Simulation summary

We ran transition-state theory on r²SCAN+rVV10 on tricarbonyl(trimethylenemethane)ruthenium adsorbed on a full inhibitor layer of aniline (bound by aniline → C6H6N* + ½ H2; 3.7 per nm²) on bare Cu(110) (1.08 nm² cell, gas at 10 Pa) (remark: not checked against measurements; with estimated vibrations) and found that its log10(equilibrium coverage) of the molecularly adsorbed species at 250 °C, as a fraction of sites and with reactions neglected is -8.2.

When an inhibitor layer of (tert-butyl)(dimethylamino)dimethylsilane (bound by SiMe2(tBu)(NMe2) → SiC8H20N* + ½ H2) on bare W(110) (1.48 nm² cell) is calculated with rev-vdW-DF2//r²SCAN+rVV10 (remark: r2SCAN+rVV10 missed its lab check on layers' densities and losses; its electronic state is in doubt), the saturation uptake per unit area, until sites run out or further molecules gain over 0.9 eV less than the first is 2.0 molecules per nm².

When the reaction Hf(NEtMe)4 → HfC12H32N4(H)* (in which the surface's O-H bond parts, with what it took from the surface in brackets; Hf(NEtMe)4 = tetrakis(ethylmethylamido)hafnium) on a-HfO2 with an OH site density of 6.7 sites/nm² (1.19 nm² supercell) is calculated with ωB97M-V//r²SCAN+rVV10 (remark: r2SCAN+rVV10 missed its lab check on barriers; crowded by its periodic images; includes a rearrangement of the surface; one patch of a glass that a learned potential made), the energy barrier with respect to the adsorbed state is 0.71 eV.

When dimethylamine adsorbed on a full inhibitor layer of (dimethylamino)trimethylsilane (bound by SiMe3(NMe2) + H* → SiC3H9* + C2H7N; 0.7 per nm²) on methylated a-SiO2 slab modeling SiOCH, bearing 2.8 Si-CH3 groups and 1.4 OH groups per nm² (1.45 nm² supercell) is calculated with r²SCAN+rVV10 (remark: this method missed its lab check on layers' densities and losses; one patch of a glass that a learned potential made; the slab may have a lower form), the non-dissociative adsorption energy (negative if bound) is -0.34 eV.

We ran rev-vdW-DF2//r²SCAN+rVV10 on tricarbonyl(trimethylenemethane)ruthenium adsorbed on a full inhibitor layer of 3-hexyne (bound by hexyne + H* → C6H11*; 3.1 per nm²), less one molecule per cell, on TiN(111) covered by a complete O layer continuing the N sublattice, with H on one third of the O atoms (1.62 nm² supercell) (remark: not checked against measurements) and found that its non-dissociative adsorption energy (negative if bound) is -0.40 eV.

When the reaction HfCpCl3 → Hf(C5H5)Cl2* + Cl* (HfCpCl3 = trichloro(cyclopentadienyl)hafnium) on amorphous RuO2 film on Ru(0001) bearing 3.8 OH/nm² (model of the native oxide on Ru) (1.57 nm² supercell) is calculated with r²SCAN+rVV10 (remark: not checked against measurements; one patch of a glass that a learned potential made), the reaction energy from the separated reactants to the adsorbed products, with the surface annealed is -2.42 eV.

When the reaction C8H17S* + H2 → OctSH + H* at a full inhibitor layer of 1-octanethiol (bound by OctSH → C8H17S* + ½ H2; 5.7 per nm²) on clean (0001) facet of Ru (1.57 nm² slab cell, gas phase at 10 Pa) is calculated with transition-state theory on optB88-vdW//r²SCAN+rVV10 (remark: r2SCAN+rVV10 missed its lab check on layers' densities and losses; a lower path may exist), the log10 kr (reverse reaction, kr in s⁻¹) at 250 °C is 12.8 and the log10 of the reaction probability at 250 °C is -25.8.

When the reaction MoO2Cl2 → MoOCl2* + O* at a full inhibitor layer of pinacolborane (bound by HBpin → BC6H12O2* + ½ H2; 2.6 per nm²) on clean (110) facet of Mo (1.54 nm² slab cell, gas phase at 10 Pa) is calculated with transition-state theory on optB88-vdW//r²SCAN+rVV10 (remark: not checked against measurements; from a constrained structure, not a true saddle; its electronic state is in doubt; the adsorbed precursor is ionized, so this holds only at about one per cell; the top may be a constrained point on the way into the layer; with estimated vibrations), the log10 of the first-order rate constant for reaction of the adsorbed species, in s⁻¹, at 400 °C is -1.6.

We ran HSE06-D3(BJ)//r²SCAN+rVV10 on the reaction O-[C8H11O2Si]* + MoCl5 → O-MoCl4* + [C8H11O2Si]Cl at a full inhibitor layer of trimethoxy(phenyl)silane (bound by SiPh(OMe)3 + H* → SiC8H11O2* + CH4O; 1.8 per nm²) on amorphous Al2O3 with 7.2 OH per nm² (1.11 nm² cell) (remark: not checked against measurements; a product has no bond to the surface, and might desorb; one patch of a glass that a learned potential made; the slab has a lower form) and found that its energy of the adsorbed products relative to the separated reactants is -1.43 eV.

When bis(1-dimethylamino-2-propoxo)nickel adsorbed on a-Si3N4 with 4.3 NH2/nm² and 4.3 NH/nm² (2.33 nm² supercell) is calculated with HSE06-D3(BJ)//r²SCAN+rVV10 (remark: not checked against measurements; a lower, reacted state exists; one patch of a glass that a learned potential made; the slab has a lower form), the non-dissociative adsorption energy (negative if bound) is -1.30 eV.

We ran transition-state theory on r²SCAN+rVV10 on the reaction O-H* + Ru(tmm)(CO)3 → O-Ru(CO)3(tmm·H)* (Ru(tmm)(CO)3 = tricarbonyl(trimethylenemethane)ruthenium) at a full inhibitor layer of (dimethylamino)trimethylsilane (bound by SiMe3(NMe2) + H* → SiC3H9* + C2H7N; 2.8 per nm²) on wurtzite-type CoO(0001) surface with a bridging OH coverage of 5.7 nm⁻² (model of the native oxide of Co) (1.40 nm² slab cell, gas phase at 10 Pa) (remark: not checked against measurements; from a constrained structure, not a true saddle; the final products' energy is unknown; with estimated vibrations) and found that its base-10 logarithm of the per-site net rate in s⁻¹ at 150 °C, assuming no competing reactions is -51.5, its base-10 logarithm of the per-site net rate in s⁻¹ at 250 °C, assuming no competing reactions is -41.8 and its base-10 logarithm of the per-site net rate in s⁻¹ at 350 °C, assuming no competing reactions is -35.2.